Computed values

[ωB97M-V//ωB97X-D3(BJ)] the reactant complex of the gas-phase protolysis TaI5 + PH3 → Ta(PH2)I4 + HI, singlet (remark: not checked against measurements): enthalpy at 298 K relative to the separated reactants = -72.3 kJ/mol
[DD-RSH-CAM] Mg1 Se4 Zn3 (P4̄3m, cubic), boron on the zinc site, an ordered alloy (remark: this method missed its lab check): highest stable charge = 1 e, lowest stable charge = -1 e
[DD-PBE0 on HSE06 geometries] gallium(III) nitride (GaN), defect pair of iron on the gallium site and a nitrogen self-interstitial, charge +2, spin 2, about C1 symmetry, nucleus: Ga with 4 N at 1.93 to 1.96 Å, 3.2 Å from the atom with the most spin, mean of 2 alike (remark: may be spin-contaminated): quadrupole coupling eQVzz/h of ⁶⁹Ga = -7.60 MHz, net spin on the atom (in its Voronoi cell) = 0.011 electrons
[transition-state theory with Eckart tunneling on PW6B95-D3(BJ)//ωB97X-D3(BJ) (ωB97X-V for some structures)] gas-phase ligand exchange Ru(acac)2(CO)2 + Al(CH3)3 → Ru(acac)(CH3)(CO)2 + Al(acac)(CH3)2, acac: acetylacetonate (remark: not checked against measurements): log10 of the rate constant in cm³ molecule⁻¹ s⁻¹ (100 °C, high-pressure limit) = -17.6, log10 of the rate constant in cm³ molecule⁻¹ s⁻¹ (200 °C, high-pressure limit) = -17.2, log10 of the rate constant in cm³ molecule⁻¹ s⁻¹ (300 °C, high-pressure limit) = -16.8, log10 of the rate constant in cm³ molecule⁻¹ s⁻¹ (400 °C, high-pressure limit) = -16.5
[ωB97M-V//ωB97X-D3(BJ)] oxidative addition reaction Pt(CH₃)₂(CO)₂ + CH₃OH → PtH(CH₃O)(CH₃)₂(CO)₂ in the gas phase (remark: this method missed its lab check on transition metals' reaction enthalpies; the path may end in a higher isomer of the product): reaction enthalpy at 298 K = 125.8 kJ/mol, Gibbs energy of reaction at 100 °C and 1 bar = 190.2 kJ/mol, Gibbs energy of reaction at 200 °C and 1 bar = 207.6 kJ/mol, Gibbs energy of reaction at 300 °C and 1 bar = 224.9 kJ/mol, Gibbs energy of reaction at 400 °C and 1 bar = 242.0 kJ/mol
[r²SCAN] tantalum metal (Ta) (P4₂/mnm, tetragonal), helium at an interstitial site, another low site, He next to 4 Ta, 1.88 Å from the nearest ideal Ta site (remark: not checked against measurements): relative energy (above r2SCAN's most stable site, which has He next to 4 Ta; without zero-point energy) = 0.26 eV
[DD-PBE0 on HSE06 geometries] tetragonal STO (I4/mcm, tetragonal), ruthenium on the titanium site, charge +2, spin 1, about C1 symmetry (remark: some of the distortion may be the host's own): net spin on all the O atoms = 0.72 electrons, net spin on all the Ru atoms = 1.26 electrons, net spin on all the Sr atoms = 0.01 electrons, net spin on all the Ti atoms = 0.01 electrons
[r2SCAN+rVV10] Ta(NMe2)5 adsorbed on aminated monoclinic HfO2(001), with 3.8 bridging NH2 and 3.8 bridging OH per nm², coverage 0.95 per nm², intact (remark: the surface is metastable, as it has a lower form): deformation energy of the surface = 0.01 eV, deformation energy of the adsorbate = 0.07 eV, interaction energy of the deformed adsorbate and surface = -1.18 eV, nonlocal dispersion term of the adsorption energy = -0.89 eV
[r2SCAN+rVV10] amorphous InGaZnO₄ surface carrying 6.9 × 10¹⁴ OH/cm², band of the Ga-O stretch of OH bonded to Ga and Hf (mixed with the Hf-O stretch of OH bonded to Ga and Hf; one mode per cell) at the reacting site after the step O-HfCl3* + H2O → O-HfCl2(OH)* + HCl (earlier: HfCl4 binds at O-H and loses Cl as HCl), 1.2 nm² cell (remark: one small patch, and a learned potential made the glass; other bonds also changed, which the equation doesn't show; the product may have lower forms): mean length of the stretching bonds = 1.977 Å, Cartesian force constant between the bond's two atoms (along the bond) = 5.7 eV/Å²
[harmonic transition-state theory on RPBE//rev-vdW-DF2] reaction CuCl* → Cu* + Cl* on Al/Cu-terminated η2-CuAl(001) (axes b < c < a): log10 of the forward rate constant in s⁻¹ (200 °C) = 7.5, log10 of the forward rate constant in s⁻¹ (300 °C) = 8.4, log10 of the forward rate constant in s⁻¹ (400 °C) = 9.0, log10 of the backward rate constant in s⁻¹ (300 °C, per site at unit coverages) = 9.5, log10 of the reaction probability per collision from the gas (300 °C) = 0.0
[rev-vdW-DF2//r2SCAN+rVV10] initially bare W(100), after adsorbing 30.0 F per nm², reaction HF(g) → F(surface) + 1/2 H2(g), 0.80 nm² cell (remark: r2SCAN+rVV10 missed its lab check; a rebuilt layer, which a real surface needn't reach; r2SCAN+rVV10's magnetism here may be an artefact): mean reaction energy (from zero up to this coverage) = -0.88 eV
[rev-vdW-DF2] bare RuAl(110) surface, ordered monolayer of the carboxylic acid C13H23F3O2 (R-COOH → RCOO* + ½ H2, R = 12,12,12-trifluorododecyl), 3.19 molecules per nm², 2 per cell (remark: this kind of calculation missed its lab check; r2SCAN+rVV10's magnetism here may be an artefact; such changes were mostly too negative): change in work function on coating = -0.44 eV
[PBEsol ΔSCF on r2SCAN geometries] monoclinic gallium(III) oxide, defect pair of beryllium on the gallium site and titanium on the gallium site, charge 0, on the Ga site with 4 O at 1.84 to 1.87 Å and the Ga site with 6 O at 1.94 to 2.08 Å, atom: Be with 4 O at 1.61 to 1.87 Å, part of the defect (remark: such values missed their lab check, which had only other elements): core-level Be 1s binding-energy shift (relative to Be on Ga's site at charge -1) = 0.58 eV
[PBEsol on HSE06 geometries] HZO (HfZrO₄) (Pc, monoclinic), defect pair of carbon on the oxygen site and scandium on the hafnium site, polar orthorhombic phase, Hf and Zr in alternate (001) planes, charge +2, spin 1/2, on the O site with 1 Hf and 2 Zr at a mean 2.11 Å, about C1 symmetry, nucleus: Zr with 6 O at 2.02 to 2.35 Å and 1 C at 2.22 Å, 2.22 Å from the atom with the most spin: quadrupole coupling eQVzz/h of ⁹¹Zr = 69.8 MHz, net spin on the atom (in its Voronoi cell) = 0.111 electrons
[a mean-field microkinetic model on rev-vdW-DF2 (worse than guessing on published processes)] thermal ALD of Ti5Si3 on Si/Ti-terminated Ti5Si3(0001) from TiCl4, then SiHCl3, then H2, doses: 10 Pa for 2 s then 100 Pa for 10 s then 100 Pa for 10 s, with 5 s purges (remark: this model missed its lab check; some by-products' volatility is assumed; etching; that may be false, as this functional puts deposition too far uphill): net Si growth per cycle (200 °C) = -0.13 atoms/nm², net Ti growth per cycle (200 °C) = -0.22 atoms/nm²
[r²SCAN] regular Si-O bond near the interface of SiO₂-covered GaN(11̄00), 1.3 Å into the amorphous SiO2 from interface 1, total charge 0, reaction: Si-O + H2O → Si-OH + H-O (remark: one path at one site in one model; the bonds that change differ from those named; may include a change elsewhere in the stack; only H's modes are counted, with one too many at the saddle; not checked against measurements): zero-point correction to the forward barrier (with hydrogen) = -0.084 eV, zero-point correction to the forward barrier (with deuterium) = -0.060 eV, zero-point correction to the reverse barrier (with hydrogen) = -0.060 eV, zero-point correction to the reverse barrier (with deuterium) = -0.043 eV, zero-point correction to the reaction energy (with hydrogen) = -0.024 eV, zero-point correction to the reaction energy (with deuterium) = -0.017 eV
[r2SCAN+rVV10] AlN(0001), with three F for every four top Al atoms, after replacing 2.0 N per nm² by 3 F each, 1.00 nm² cell (remark: a rebuilt layer, which a real surface needn't reach; the polar slab has an unscreened field): mean Bader charge before the modification (surface Al bonded to 1 F of the added atoms) = 2.51 e, mean Bader charge after the modification (surface Al bonded to 1 F of the added atoms) = 2.54 e, mean length of the intact back bonds to F, N before the modification (surface Al bonded to 1 F of the added atoms) = 1.878 Å, mean length of the intact back bonds to F, N after the modification (surface Al bonded to 1 F of the added atoms) = 1.849 Å
[harmonic transition-state theory on r2SCAN+rVV10//rev-vdW-DF2] reaction Ni(tmeda)Cl* + Al(CH3)2Cl2* → Ni(tmeda)(CH3)Cl* + Al(CH3)Cl2* on Al-terminated Ni2Al3(10-11), tmeda: tetramethylethylenediamine (remark: the same calculation in rev-vdW-DF2 missed its lab check on barriers; a bond is so stretched that an adsorbate may be little more than its pieces; the barrier may be far too high, as the path may not begin at the reactant's lowest pose; further bonds break past the saddle): log10 of the backward rate constant in s⁻¹ (300 °C, per site at unit coverages) = -1.6
[LDA] (001)-stacked superlattice of perovskite-structured SrTiO₃ and SrHfO₃, 1 and 3 cation planes in turn, stress-free, space group Pc, pseudocubic axes a ≤ b (remark: not checked against measurements; omits the quantum motion that keeps real SrTiO3 non-polar): mean polar displacement of Ti along a = 0.141 Å, mean polar displacement of Ti along b = 0.141 Å, mean polar displacement of Ti along c = 0.004 Å
[optB88-vdW//rev-vdW-DF2] the reaction Ir(cod)(Cp)* → Ir(Cp)* + cod* on Ir(111) precovered with 5.6 NH per nm², 1.61 nm² cell, cod: 1,5-cyclooctadiene (remark: the same calculation in rev-vdW-DF2 missed its lab check on clean surfaces' barriers; the layer has a lower arrangement that the search missed; the search may have missed a lower arrangement of the layer; DFT didn't follow the whole path; it binds differently on the clean surface; the clean surface's value is doubtful): energy of the transition state less that on the clean surface, both relative to the gas = 0.45 eV
[rev-vdW-DF2//r2SCAN+rVV10] bare Pt(111), reaction NMe2* + H* → HNMe2 (ligand's removal by adsorbed hydrogen; following HNMe2 → NMe2* + H*), 1.07 nm² cell (remark: not checked against measurements; its electronic state is in doubt): reaction energy (to the separated products) = 0.73 eV, reaction energy (to the adsorbed products, before desorption) = -0.71 eV, desorption energy of the gaseous product = 1.44 eV
[harmonic transition-state theory on r2SCAN+rVV10//rev-vdW-DF2] bond cleavage in Mo(NH₃)I₃* yielding Mo(NH₂)I₃* and H* on the Mo/N-terminated (001) facet of β-phase Mo₂N (remark: the same calculation in rev-vdW-DF2 missed its lab check on barriers; the program warned about an electronic state; close to its periodic image, so may depend on the cell's size; may include the slab's own magnetism; only an estimate, as no saddle converged): log10 of the backward rate constant in s⁻¹ (300 °C, per site at unit coverages) = -2.1
[HSE06] alpha-quartz silicon dioxide (P3₂21, trigonal), defect pair of aluminum on the silicon site and sulfur on the oxygen site, charge 0, spin 1/2, about C1 symmetry, nucleus: Si with 3 O at 1.59 to 1.60 Å and 1 S at 2.12 Å, 2.12 Å from the atom with the most spin (remark: the isotropic part lacks core polarization): isotropic ²⁹Si hyperfine coupling a = 25.4 MHz, axial ²⁹Si hyperfine coupling b (A∥ = a + 2b) = 0.53 MHz
[HSE06] interface-adjacent H interstitial in the Al₂O₃/In₀.₅Ga₀.₅As(110) heterostructure, 0.2 Å into the amorphous Al2O3 from interface 2, the lower (110) face of In0.5Ga0.5As against Al2O3, bonded to 1 As at charge +1, bonded to 1 Al + 1 Ga at charge -1 (remark: one site in one model; the H stays a proton, with its electrons on the stack's own atoms): net spin moment (charge state 0) = 1 μB, length of the H atom's shortest bond, to O (charge state 0) = 0.993 Å, intrinsic atomic orbital (IAO) charge of the H atom (charge state 0) = 0.37 e, largest Hirshfeld spin of one atom, on Ga (charge state 0) = 0.35 μB
[ωB97X-V] transition state of the gas-phase silylation Ni(dmap)2 + SiH2Cl2 → Ni(SiHCl2)(dmap) + Hdmap, triplet path, step 1 of 2; Hdmap: 1-dimethylamino-2-propanol, dmap: 1-dimethylamino-2-propoxide: Ni-O distance (bond that the reaction breaks) = 1.99 Å, Ni-O Mayer bond order (bond that the reaction breaks) = 0.82, H-Si distance (bond that the reaction breaks) = 1.72 Å, H-Si Mayer bond order (bond that the reaction breaks) = 0.69, Ni-Si distance (bond that the reaction forms) = 3.53 Å, Ni-Si Mayer bond order (bond that the reaction forms) = 0.03
[r²SCAN] Zn at the Cu(111)/B1-TaN(111) CSL interface (Ta termination), one solute atom per 0.72 nm², matched at 13:9 surface cells, rotated by 13.9°, TaN strained by -2.3% and -2.3% (remark: not checked against measurements; an idealized interface, with no sites tried inside the TaN; the partner has distorted): segregation energy from a substitutional site in bulk Cu (negative if bound) (most stable site) = -0.07 eV
[HISS] 4H-silicon carbide, defect pair of phosphorus on the carbon site and phosphorus on the silicon site, on the hexagonal site of C and the quasi-cubic site of Si, net spin 1 μB at charge +1 and 0 μB at charge 0 (remark: one charge is never the lowest (negative U); such values missed their lab check): relaxation energy (charge +1, from the geometry of charge 0) = 0.95 eV, Huang Rhys factor (charge +1, from the geometry of charge 0) = 17, effective phonon energy (charge +1, along the +1/0 configuration coordinate) = 52 meV, relaxation energy (charge 0, from the geometry of charge +1) = 0.70 eV, Huang Rhys factor (charge 0, from the geometry of charge +1) = 13, effective phonon energy (charge 0, along the +1/0 configuration coordinate) = 50 meV
[LAK on r2SCAN geometries] amorphous InGaZnO_x (In/Ga/Zn molar ratio 2/1/3), O atom (bonded to 4 Zn; 3.07 Å from the defect) at an O vacancy holding two H (charge +2; as one H on metal and a hydroxyl; the missing O was bonded to 2 In and 2 Zn; nearest metals In at 2.1 Å, In at 2.2 Å, Zn at 2.6 Å, Zn at 3.1 Å and Zn at 3.2 Å) (remark: such values missed their lab check; a learned potential made the glass): quadrupole coupling C_Q of ¹⁷O = 2.19 MHz
[r²SCAN] boron phosphide (BP) (F4̄3m, cubic), in shear on (111) along [1-10], other stresses relaxed (remark: this method missed its lab check): ideal shear strength (first peak of the true stress) = 30.5 GPa, ratio of the ideal strength to the shear modulus = 0.192
[G₀W₀@r2SCAN + r2SCAN relaxation energies] Al7 In1 N8 (Cm, monoclinic), platinum on the indium site, an ordered alloy (remark: spin-orbit coupling matters here, and is left out; less sure for a partly filled d or f shell; a charge may not be stable; an unsure finite-size correction; the host's gap may be too narrow; not converged with the cell's size; not checked against measurements): transition level above valence band (+3/+2) = 0.15 eV
[r2SCAN+rVV10] initially clean m-WO₃(001) with substitutional S_O at an areal density of 0.9 nm⁻², 1.08 nm² cell (remark: from a provisional projection): mean ICOHP of the intact back bonds to O before the modification (surface W bonded to 1 S of the added atoms) = -5.45 eV, mean ICOHP of the intact back bonds to O after the modification (surface W bonded to 1 S of the added atoms) = -5.46 eV
[r2SCAN+rVV10 on r2SCAN geometries] interstitially incorporated W in amorphous GeSe, mean over cells' lowest sites (remark: not checked against measurements; a learned potential made the glass; inside a band): transition level above valence band (+6/+5) = -0.34 eV, transition level above valence band (+5/+4) = -0.31 eV, transition level above valence band (+4/+3) = -0.23 eV